BEEF-vdW predicts that a BiAlO₃(100) slab (Pnma) (5.4 Å film) (remark: doubtful: it includes the strain energy of another functional's geometry) has a surface energy of 0.6 J m-2.
LDA predicts that a BaTlAs(112̄0) slab (P3m1) (9.2 Å film) (remark: doubtful: it includes the strain energy of another functional's geometry) has a surface energy of 0.6 J m-2.
PBEsol predicts that the (110) surface of La3GaO (C2/m) (12.4 Å film) has a surface energy of 0.9 J m-2.
HSE12s gives a La₉Ga₄(001) slab (I4/m) (7.6 Å film) (remark: doubtful: it includes the strain energy of another functional's geometry) a surface energy of 0.8 J m-2.
HSE06 gives a Sr₃IrN₃(0001) slab (P6₃/m) (5.2 Å film) (remark: doubtful: it includes the strain energy of another functional's geometry) a surface energy of 0.7 J m-2.
vdW-DF-C09 predicts that a RhCu₅(100) slab (Cmmm) (5.5 Å film) (remark: doubtful: it includes the strain energy of another functional's geometry) has a surface energy of 2.4 J m-2.
HISS+SOC gives a TaMo(010) slab (C2/m) (6.8 Å film) (remark: doubtful: it includes the strain energy of another functional's geometry) a surface energy of 3.3 J m-2.
PET-OMat-S (machine-learned potential) predicts that the (11-20) surface of V2Mn3CoSi2 (R3m) (5.9 Å film) has a surface energy of 2.5 J m-2.
PBEsol gives a CaMgP(100) slab (I4/mmm) (8.2 Å film) a surface energy of 1.0 J m-2.
HSE12s predicts that an ordered Ba₀.₈Sr₀.₂Zn(110) slab (P4/mmm) (11.2 Å film) (remark: doubtful: it includes the strain energy of another functional's geometry) has a surface energy of 0.4 J m-2.
MACE-MPA-0 (machine-learned potential) gives a MgNiP(100) slab (P4/nmm) (5.6 Å film) a surface energy of 1.0 J m-2.
PBEsol gives the (11-20) surface of ScVO3 (R-3) (5.1 Å film) a surface energy of 1.4 J m-2.